Simulation summary

Crystal & Symmetry & System & Functional & Remark & Surface energy [J m⁻²] \\
\hline
Cu3Al & P3m1 & (11-20) surface, 6.6 Å film & HISS & doubtful: it includes the strain energy of another functional's geometry & 1.32 \\
elpasolite K$_{2}$NaCrF$_{6}$ & - & (110) slab, 11.7 Å film & HSE06 & - & 0.47 \\
rhombohedral Ta$_{2}$RuNiSi$_{2}$ & R3m, no. 160 & (11-20) slab, 8.1 Å film & PBEsol & - & 2.64 \\
CsNaPo & P4/nmm & (100) surface, 13.4 Å film & HSEsol & doubtful: it includes the strain energy of another functional's geometry & 0.27 \\
orthorhombic Bi$_{2}$SSe$_{2}$ & Pnma, no. 62 & (010) slab, 8.1 Å film & vdW-DF2 & doubtful: it includes the strain energy of another functional's geometry & 0.26 \\
tetragonal PdNi$_{2}$Al$_{3}$ & P4/mmm, no. 123 & (101) slab, 5.5 Å film & HSE06 & doubtful: it includes the strain energy of another functional's geometry & 2.05 \\
tetragonal K$_{2}$CdGeO$_{4}$ & I-4, no. 82 & (100) slab, 11.8 Å film & r2SCAN & - & 0.53 \\
hexagonal WMoGe$_{2}$ & P-6m2, no. 187 & (11-20) slab, 7.9 Å film & r2SCAN+SOC & doubtful: it includes the strain energy of another functional's geometry & 2.15 \\
BaCa2Br6 & P-31m & (11-20) surface, 11.0 Å film & HSE06 & - & 0.23 \\
monoclinic VMo$_{4}$ & C2/m, no. 12 & (010) slab, 8.7 Å film & rMS-RPBEl & doubtful: it includes the strain energy of another functional's geometry & 3.00 \\
YNiAl3 & Pnma & (001) surface, 5.3 Å film & PBEsol & - & 1.83 \\
trigonal ScAg$_{2}$InO$_{4}$ & P-3m1, no. 164 & (10-10) slab, 8.4 Å film & MACE-MPA-0 (machine-learned potential) & - & 0.67 \\
Zr2AuC & Cmcm & (001) surface, 7.0 Å film & r2SCAN+SOC & doubtful: it includes the strain energy of another functional's geometry & 1.74 \\
tetragonal YCo$_{2}$Si$_{2}$ & I4/mmm, no. 139 & (100) slab, 9.6 Å film & PBEsol & - & 2.40 \\
tetragonal LaRuGe$_{3}$ & I4mm, no. 107 & (100) slab, 4.4 Å film & PBEsol & - & 1.28 \\
tetragonal U$_{2}$PtC$_{2}$ & I4/mmm, no. 139 & (110) slab, 9.8 Å film & LDA & - & 1.76 \\
W2C & P-31m & (11-20) surface, 7.8 Å film & MACE-MPA-0 (machine-learned potential) & - & 3.70 \\
hexagonal ScAgGe & P-6m2, no. 187 & (11-20) slab, 10.8 Å film & HISS & doubtful: it includes the strain energy of another functional's geometry & 1.37 \\
Y6FeSn2 & P-62m & (10-10) surface, 13.9 Å film & PBEsol & - & 1.16 \\
hexagonal ScTi$_{3}$In$_{3}$ & P6$_{3}$/m, no. 176 & (0001) slab, 7.0 Å film & HSE06 & doubtful: it includes the strain energy of another functional's geometry & 1.31 \\
Sc3GeTe2 & C2/c & (010) surface, 6.0 Å film & PBEsol & - & 1.43 \\
tetragonal Ga$_{4}$AlSb$_{5}$ & I-4m2, no. 119 & (100) slab, 8.7 Å film & PBEsol & - & 0.57 \\
hexagonal Sc$_{8}$Te & P-62m, no. 189 & (10-10) slab, 14.5 Å film & r2SCAN+SOC & doubtful: it includes the strain energy of another functional's geometry & 1.40 \\
trigonal GaAlAs$_{2}$ & P-3m1, no. 164 & (11-20) slab, 9.4 Å film & r2SCAN & doubtful: the cell's symmetry or starting geometry may have kept it from a lower structure & 0.51 \\